According to r²SCAN, the S_C-O_i associate in 4H-SiC in #186 (4H polytype, charge 0, on the C site with 4 Si at 1.89 Å, atom: Si with 1 O at 1.74 Å, 3 C at 1.88 to 1.94 Å and 1 S at 2.27 Å, 1.7 Å from the defect) has a Bader charge of Si (ground state) of 2.79 e and a change in the Bader charge of Si (from the perfect crystal) of 0.06 e.
According to r2SCAN on r2SCAN+rVV10 geometries, a Si atom (bonded to F and 3 C) of intact adsorbed SiMe3F on amorphous HfO2 with 6.7 OH groups/nm² (θ = 0.84 nm⁻²) (remark: one small patch, and a learned potential made the glass) has a Bader charge of Si (ground state) of 2.91 e, a Bader charge of Si (with the core hole, counting its charge) of 2.11 e and an adsorbate's gain of Bader electrons with the core hole (which overstates the charge transfer) of 0.08.
According to r2SCAN on r2SCAN+rVV10 geometries, a Si atom (bonded to 3 O and C, and to O of the surface) of intact adsorbed Si(nPr)(OMe)3 on hydroxylated (-111) face of monoclinic-phase ZrO2 bearing 4.5 bridging OH groups per square nanometer (θ = 0.75 nm⁻²) (remark: a bond of the surface opens) has a Bader charge of Si (ground state) of 3.10 e, a Bader charge of Si (with the core hole, counting its charge) of 2.85 e and an adsorbate's gain of Bader electrons with the core hole (which overstates the charge transfer) of 0.29.
At the r2SCAN on r2SCAN+rVV10 geometries level, a Si atom (bonded to 4 F, and to N of the surface) of intact adsorbed SiF4 on bare (0001)-oriented β-Si3N4 surface (θ = 0.67 nm⁻²) (remark: the surface is metastable, as it has a lower form; partly dissociated, with a bond stretched by over 18%; at best metastable, as a reacted form is lower) shows a Bader charge of Si (ground state) of 3.22 e, a Bader charge of Si (with the core hole, counting its charge) of 3.25 e and an adsorbate's gain of Bader electrons with the core hole (which overstates the charge transfer) of 0.55.